ordered BeGe0.5Si0.5As2 (P2221, #17) / r2SCAN+rVV10 / E_f: -0.27 eV/atom
MgZrBi (P4/nmm) / r2SCAN+rVV10 / E_f: -0.23 eV/atom
Co2Sc2O7 (Fd-3m) / r2SCAN / E_f: -2.34 eV/atom
NiGaS2Cl (Cc, #9) / r2SCAN+rVV10 / E_f: -0.86 eV/atom
TaRe2 (I4/mmm, #139) / r2SCAN / E_f: -0.17 eV/atom
BaAgF6 (R-3m) / r2SCAN / E_f: -2.24 eV/atom
ZrGaAlGe (I-4m2) / r2SCAN / E_f: -0.45 eV/atom
CuNi4O5 (I4/m, #87) / r2SCAN+U / E_f: -1.11 eV/atom